According to HSE06+D3, AlGa$_{3}$Te$_{3}$Se (space group No. 8) ((001) in-plane biaxial strain of +1%) has a volume of 29.9 Å³/atom.

At the PET-OMat-S (machine-learned potential) level, NiPt$_{2}$PdSi$_{4}$ (space group No. 6) shows a lowest optical phonon at the zone centre (negative if imaginary) of 51.96 cm⁻¹.

According to hybrid DFT (HSE06), akimotoite (MgSiO3) (space group R-3) (-1.5% uniaxial strain along [1-100]) (remark: doubtful) has a hole mass (harmonic mean over directions) of 2.076 m_e.

At the DFT (r2SCAN) level, V5Ir (space group Cmmm) (+1.5% biaxial strain in the (100) plane) shows a volume of 13.5 Å³/atom.

According to DFT (r2SCAN), ordered Ga$_{0.8}$Al$_{0.2}$As (space group No. 82) (+1.5% biaxial (001) strain at constant perpendicular cell length) (remark: without LO-TO splitting) has a highest zone-center phonon frequency of 339 cm-1.

At the TASK level, TiSe$_{2}$ (titanium(IV) selenide) (space group No. 136) shows a density of states within about 0.2 eV of the Fermi level of 0.087 states/eV per atom.

According to DFT-PBEsol, YCr2AlO6 (space group R3) (R3 order with 62% unlike pairs) (remark: not the ground state) has a largest spin moment on one atom of 2.534 μB and an energy relative to the R3 order with 100% unlike pairs of 0.384 meV/atom.

According to SevenNet-0 (machine-learned potential), La$_{2}$SbSe (space group No. 227) has a transverse speed of sound in a polycrystal of 1.759 km/s and an elastic Debye temperature of 185.9 K.